DFT-PBE predicts that lead manganese copper oxide (Pb2MnCuO4) (P4/mmm) has a net spin moment of 0.00 μ_B/atom. PBE+U predicts that magnesium nickel niobium oxide (Mg2Ni2Nb2O9) (P-3c1) has a net spin moment of 0.00 μ_B/atom. DFT-PBE predicts that iron nickel boride (FeNiB) (Fmmm) ((010) in-plane biaxial strain of -3%, no out-of-plane cell relaxation) has a net spin moment of 0.55 μ_B/atom. DFT-PBE gives full-Heusler MnNi2Ge (+1.5% axial strain in the [001] direction) a net spin moment of 0.95 μ_B/atom. PW91 gives chromium monoantimonide (P63/mmc) (starting from the wurtzite structure) a net spin moment of 1.53 μ_B/atom. DFT-PBEsol predicts that lead titanium zirconium oxide (PbTi2ZrO6) (R32) has a net spin moment of 0.17 μ_B/atom. DFT-r2SCAN predicts that Cr2 F2 Ge1 O4 (Pnma) (remark: not the ground state) has a net spin moment of 0.67 μ_B/atom. rVV10 gives HfTiV2O8 (P2) a net spin moment of 0.17 μ_B/atom.